First-principles data

When the reaction NH2(surface) + HF(g) → F(surface) + NH3(g) on reconstructed alpha-cristobalite SiO₂(101) slab with NH₂, 4.9 NH₂ per nm² swapped for F (1.63 nm² cell) is calculated with rev-vdW-DF2//r2SCAN+rVV10 (remark: not checked against measurements; a rebuilt layer, which a real surface needn't reach; the surface is metastable, as it has a lower form), the mean reaction energy (from zero up to this coverage) is -0.72 eV and the mean reaction energy (from 3.7 per nm² up to this coverage) is -0.61 eV.
We ran r2SCAN+rVV10 on the reaction Cl(surface) + HF(g) → F(surface) + HCl(g) on Cl-capped Ge(100)-(2×1) dimer surface, one Cl per dimer atom, after F substitution of 3.1 Cl per square nanometre (1.28 nm² cell) (remark: this method missed its lab check on metals) and found that its mean reaction energy (from zero up to this coverage) is 0.34 eV and its mean reaction energy (from 1.6 per nm² up to this coverage) is 0.34 eV.
We ran rev-vdW-DF2//r2SCAN+rVV10 on the reaction 1/2 F2(g) → F(surface) on F adsorbed on clean Au(100), coverage 11.9 nm⁻² (1.34 nm² cell) (remark: r2SCAN+rVV10 missed its lab check; a rebuilt layer, which a real surface needn't reach) and found that its mean reaction energy (from zero up to this coverage) is -1.70 eV and its mean reaction energy (from 8.9 per nm² up to this coverage) is -1.49 eV.
We ran rev-vdW-DF2//r2SCAN+rVV10 on the reaction NH3(g) → N(surface) + 3/2 H2(g) on N-covered Si(100) at 3.4 N atoms/nm², starting from the clean p(2×2) buckled-dimer surface (1.18 nm² cell) (remark: r2SCAN+rVV10 missed its lab check on metals; a rebuilt layer, which a real surface needn't reach) and found that its mean reaction energy (from zero up to this coverage) is -0.46 eV.
When the reaction 1/2 S2(g) → S(surface) on S adsorbed on clean Nb(110), coverage 4.3 nm⁻² (0.92 nm² cell) is calculated with RPBE//r2SCAN+rVV10 (remark: r2SCAN+rVV10 missed its lab check), the mean reaction energy (from zero up to this coverage) is -3.68 eV and the mean reaction energy (from 3.3 per nm² up to this coverage) is -3.63 eV.
We ran RPA@PBEsol//r2SCAN+rVV10 on the reaction HF(g) → HF(surface, split or whole) on (11̄02) surface of α-Al₂O₃ with 8.2 HF per nm² adsorbed on the clean surface (1.22 nm² cell) (remark: not checked against measurements) and found that its mean reaction energy (from zero up to this coverage) is -2.04 eV.
When the reaction H(surface) + 1/2 Cl2(g) → Cl(surface) + 1/2 H2(g) on Cl-for-H exchanged 4H-SiC(0001̄) (6.1 per nm²) starting from one H on every top C (0.98 nm² cell) is calculated with RPBE//r2SCAN+rVV10 (remark: r2SCAN+rVV10 missed its lab check on metals; on the hexagonally stacked one of this polytype's two terraces), the mean reaction energy (from zero up to this coverage) is 0.34 eV.
We ran RPBE//r2SCAN+rVV10 on the reaction O(surface) + H2S(g) → S(surface) + H2O(g) on initially bare rutile SnO2(110), after replacing 0.8 O per nm² by S (1.29 nm² cell) (remark: not checked against measurements; sensitive to the slab's thickness) and found that its mean reaction energy (from zero up to this coverage) is -0.53 eV.
When the reaction HCl(g) → Cl(surface) + 1/2 H2(g) on rearranged bare (0001)-oriented beta-Si₃N₄ surface after adsorbing 5.3 × 10¹⁴ Cl atoms/cm² (1.50 nm² cell) is calculated with HSE06//r2SCAN+rVV10 (remark: not checked against measurements; a rebuilt layer, which a real surface needn't reach; its edge-sharing tetrahedra may be unusually reactive), the mean reaction energy (from zero up to this coverage) is -1.16 eV.
We ran HSE06//r2SCAN+rVV10 on the reaction OH(surface) + 1/2 F2(g) → F(surface) + 1/2 O2(g) + 1/2 H2(g) on F-for-OH exchanged GaN(101̄0) at 2.0 per nm², with one OH on each top Ga and one H on each top N before the exchange (0.99 nm² cell) (remark: not checked against measurements) and found that its mean reaction energy (from zero up to this coverage) is -0.58 eV.
When the reaction HF(g) → F(surface) + 1/2 H2(g) on initially bare Ru(10-10), after adsorbing 26.2 F per nm² (0.92 nm² cell) is calculated with r2SCAN+rVV10 (remark: this method missed its lab check; a rebuilt layer, which a real surface needn't reach; its electronic state is in doubt; r2SCAN+rVV10's magnetism here may be an artefact), the mean reaction energy (from zero up to this coverage) is 0.11 eV.
We ran RPBE//r2SCAN+rVV10 on the reaction OH(surface) + 1/2 Cl2(g) → Cl(surface) + 1/2 O2(g) + 1/2 H2(g) on hydroxylated m-ZrO₂(001) (7.5 bridging OH nm⁻²) after exchange of 5.6 OH nm⁻² for Cl (1.07 nm² cell) (remark: not checked against measurements) and found that its mean reaction energy (from zero up to this coverage) is 1.57 eV.
We ran rev-vdW-DF2//r2SCAN+rVV10 on the reaction 1/2 Br2(g) → Br(surface) on Br adsorbed on clean Pd(111), coverage 7.6 nm⁻² (0.79 nm² cell) (remark: r2SCAN+rVV10 missed its lab check; a rebuilt layer, which a real surface needn't reach; its electronic state is in doubt; r2SCAN+rVV10's magnetism here may be an artefact) and found that its mean reaction energy (from zero up to this coverage) is -1.35 eV and its mean reaction energy (from 5.1 per nm² up to this coverage) is -0.45 eV.
We ran HSE06//r2SCAN+rVV10 on the reaction O(surface) + F2(g) → 2 F(surface) + 1/2 O2(g) on restructured fluorinated hexagonal La₂O₃(0001) bearing F, with 1.7 O per nm² each replaced by 2 F (1.20 nm² cell) (remark: not checked against measurements) and found that its mean reaction energy (from zero up to this coverage) is -5.07 eV.
When the reaction O(surface) + F2(g) → 2 F(surface) + 1/2 O2(g) on fluorinated monoclinic HfO₂(001), with 7.6 bridging F per nm², after replacing 5.7 O per nm² by 2 F each (1.05 nm² cell) is calculated with rev-vdW-DF2//r2SCAN+rVV10 (remark: not checked against measurements; the starting surface has a lower form), the mean reaction energy (from zero up to this coverage) is -4.31 eV.
We ran r2SCAN+rVV10 on the reaction H(surface) + 1/2 Cl2(g) → Cl(surface) + 1/2 H2(g) on diamond(100)-(2×1), with one H on each dimer atom, after replacing 1.0 H per nm² by Cl (1.01 nm² cell) (remark: this method missed its lab check on metals) and found that its mean reaction energy (from zero up to this coverage) is -0.39 eV.
When the reaction O(surface) + Br2(g) → 2 Br(surface) + 1/2 O2(g) on initially clean monoclinic WO₃(001) with 1.8 O per nm² each replaced by 2 Br (1.08 nm² cell) is calculated with r2SCAN+rVV10 (remark: not checked against measurements), the mean reaction energy (from zero up to this coverage) is 0.67 eV.
We ran RPBE//r2SCAN+rVV10 on the reaction 1/2 H2(g) → H(surface) on initially clean ZrN(100) after adsorption of 1.2 H atoms per nm² (0.84 nm² cell) (remark: not checked against measurements) and found that its mean reaction energy (from zero up to this coverage) is -0.03 eV.
When the reaction O(surface) + Br2(g) → 2 Br(surface) + 1/2 O2(g) on initially clean TiO₂-ended tetragonal SrTiO₃(001) slab in which 0.8 O nm⁻² have each been replaced by 2 Br (1.21 nm² cell) is calculated with r2SCAN+rVV10 (remark: not checked against measurements), the mean reaction energy (from zero up to this coverage) is -0.78 eV.
When the reaction N(surface) + H2O(g) + 1/2 H2(g) → O(surface) + NH3(g) on initially bare NbN(100), after replacing 2.6 N per nm² by O (0.78 nm² cell) is calculated with rev-vdW-DF2//r2SCAN+rVV10 (remark: not checked against measurements; a rebuilt layer, which a real surface needn't reach), the mean reaction energy (from zero up to this coverage) is -0.12 eV and the mean reaction energy (from 1.3 per nm² up to this coverage) is -0.35 eV.
We ran rev-vdW-DF2//r2SCAN+rVV10 on the reaction OH(surface) + HBr(g) → Br(surface) + H2O(g) on hydroxylated bixbyite Y₂O₃(111) (3.1 bridging OH nm⁻²) after exchange of 3.1 OH nm⁻² for Br (1.94 nm² cell) (remark: not checked against measurements) and found that its mean reaction energy (from zero up to this coverage) is -0.66 eV and its mean reaction energy (from 2.1 per nm² up to this coverage) is -0.19 eV.
When the reaction 1/2 S2(g) → S(surface) on initially bare CoSi2(111), ending in a Si-Co-Si trilayer, after adsorbing 12.8 S per nm² (1.10 nm² cell) is calculated with RPBE//r2SCAN+rVV10 (remark: not checked against measurements; a rebuilt layer, which a real surface needn't reach), the mean reaction energy (from zero up to this coverage) is -1.28 eV and the mean reaction energy (from 8.2 per nm² up to this coverage) is -0.73 eV.
When the reaction O(g) → O(surface) on O adsorbed on clean Ag(111), coverage 27.8 nm⁻² (0.86 nm² cell) is calculated with r2SCAN+rVV10 (remark: this method missed its lab check; a rebuilt layer, which a real surface needn't reach; the slab may be too thin), the mean reaction energy (from zero up to this coverage) is -3.24 eV.
When the reaction 1/2 Cl2(g) → Cl(surface) on initially clean GaAs(110) after adsorption of 17.7 Cl atoms per nm² (1.35 nm² cell) is calculated with r2SCAN+rVV10 (remark: this method missed its lab check on metals; a rebuilt layer, which a real surface needn't reach), the mean reaction energy (from 13.3 per nm² up to this coverage) is -1.05 eV.